hexagonal gallium nitride, O(i), charge -1, spin 1/2, about Cs symmetry, nucleus: Ga with 4 N at 1.83 to 1.97 Å, 1.83 Å from the atom with the most spin; HSE06 (remark: this charge is never the stable one; the isotropic part lacks core polarization); A_iso(⁶⁹Ga): -91.3 MHz; anisotropic part (A∥ − a_iso)/2 of the ⁶⁹Ga hyperfine interaction: 3.76 MHz